LDA predicts that Br1 Cl1 O4 Pb2 Sb2 [Amm2, No. 38] has a hole effective mass mh* harmonically averaged over directions of 0.845 m_0, a shear modulus (VRH average) of 30.85 GPa, a Young's modulus (Voigt–Reuss–Hill average) of 79.51 GPa, a highest zone-center phonon frequency of the computed cell of 546.8 cm⁻¹, an energy relative to the composition-weighted average of PbSbO2Br and PbSbO2Cl in their Cmcm forms of 2.841 meV/atom and an isotropic Poisson ratio (VRH) of 0.289.

PBEsol gives Zr5TaPd2Zn4 [I4/mmm] an atomic volume of 17.5 A^3/atom.

HSEsol predicts that Li2GaVO4 [I-4] has a net magnetic moment μ of 0.25 μB/atom.

PBEsol+D3 gives Ba1 Ca2 Sr2 Te5 [C2/m, No. 12] a ΔHf of -1.81 eV per atom.

PET-OMAD-S (machine-learned potential) predicts that CsNa2P [Pmmn] has a shear modulus (VRH average) of 7.86 GPa, a Young's modulus (Voigt–Reuss–Hill average) of 20.10 GPa, an isotropic Poisson ratio (VRH) of 0.278, a longitudinal acoustic velocity (polycrystalline average) of 3.014 km s⁻¹, a transverse sound velocity vt of the polycrystalline aggregate of 1.670 km s⁻¹ and a Debye temperature from elastic constants of 176.5 K.

SOGGA predicts that Ti4Ir [I4/m] has an atomic volume of 15.4 A^3/atom.

LDA gives H2 K2 S1 Te1 [Cm, No. 8] (remark: doubtful: it includes the strain energy of another functional's geometry) an energy relative to the composition-weighted average of KHTe and KHS in their P1 forms of 7.141 meV/atom.

MACE-MPA-0 (machine-learned potential) gives Br3 Cl3 Cs2 In1 Na1 [Fmm2, No. 42] a bulk modulus of 16 GPa.

GAM predicts that Bi1 Br1 Ca4 Te2 [I4/mmm, No. 139] has a bulk modulus of 28 GPa.

PET-OMAD-S (machine-learned potential) gives Ca1 Cd2 In1 [Fm-3m, No. 225] an atomic volume of 23.3 A^3/atom.

r2SCAN gives Se2 Si1 [P6322, No. 182] a ρ of 3.030 g cm⁻³, a ⟨dNN⟩ of 2.274 Å, a lattice constant a of 6.306 Å, a lattice parameter c of 11.84 Å and a mean distance between the selenium site and the 2 closest atoms of 2.283 Å. As measured, Se2 Si1 (phase not stated) has a density of 3.665 g/cm³.

PBEsol predicts that Ag2 Mg1 Si2 Y1 [P-3m1, No. 164] (remark: without LO-TO splitting) has a highest optical phonon frequency at Γ of 297 cm⁻¹.

PET-OMat-S (machine-learned potential) gives Ba2 Ga1 Hg3 [Pmm2, No. 25] (remark: doubtful: it relaxed to a cell whose proportions differ from the given one's by over 8%) an atomic volume of 33.3 A^3/atom.

HISS+SOC gives Au1 H5 Rb2 [I4mm, No. 107] a computed Eg^dir of 2.913 eV.

N12 predicts that HfPd2 [I4/mmm] has a lowest ω_opt(Γ) (< 0 if imaginary) of 132.7 cm⁻¹.

r2SCAN gives Ca2 S4 Th1 [Cmmm, No. 65] (uniaxial [001] strain of -4.5%) a lowest ω_opt(Γ) (< 0 if imaginary) of 62.85 cm⁻¹, a relative permittivity εr (electronic contribution, averaged over directions) of 4.556 and a long-wavelength refractive index n∞ averaged over polarisation directions of 2.134.